{"formula": "titanium dioxide", "case": "diffusion of the C_O-V_O complex, rutile, q=0", "xc": "HSE", "remark": "The test that the top is a first-order saddle didn't settle; In earlier runs, with structures that HSE06 relaxed itself, its barrier was 1.49 eV, so r2SCAN's may not suit this or the later methods; this method missed its lab check", "migration energy for three-dimensional diffusion [eV]": 1.62}
{"formula": "HfO2", "case": "Cr migration by the interstitial mechanism, polar orthorhombic, charge +3, unpaired electrons: 3", "xc": "HSE", "remark": "this method missed its lab check", "E_m along [0 0 1] [eV]": 3.53}